Computed values

Compound, Space group, Method, Result
cubic Rb₂MnBr₆, No. 225, r2SCAN+U+rVV10, NN Mn–Br separation 2.48 Å; NN Rb–Br separation 3.64 Å
CuAu-ordered Ga2SbAs, P-4m2, r2SCAN+rVV10, hull distance 35 meV atom⁻¹; cohesive energy Ec 3.27 eV per atom; density ρ 5.49 g/cm3; E_form (SOC) -0.288 eV per atom